Crystal, System, Theory, Remark, Harmonic wavenumber of the lowest mode in the band [cm^-1], ν̃_harm of the band's highest-wavenumber component [cm^-1]
α-cristobalite SiO2(101) with 4.9 single silanols per nm², "band of the Si-O stretch of OH bonded to Si (mixed with the motion of the slab's own bonds; the higher in wavenumber of 2 such; 2 modes per cell) at the reacting site after the step O-H* + SiMe3(NC4H8) → O-SiMe2(NC4H8)* + CH4, 1.6 nm² cell", r2SCAN+rVV10, such values missed their lab check in r2SCAN+rVV10; the product may have lower forms, 969, 975